DFT results

The Mo(Ti) defect in titanium nitride (TiN) in #139 (biaxial ε∥ = +2.25% on (001), doping level 1/16) was studied in PBE, where its lattice parameter a equals 3.071 Å, its unit-cell edge length c equals 4.219 Å, its average distance from the dopant site to its 6 nearest neighbors equals 2.192 Å and its relative change in volume per atom equals 0.192 %. Within PBE, a slab model of the (001) surface of tungsten silicide (WSi₂) (thickness ~8 Å, Ge replacing the outermost Si atoms) is found to have an E_vac − EF of 4.50 eV.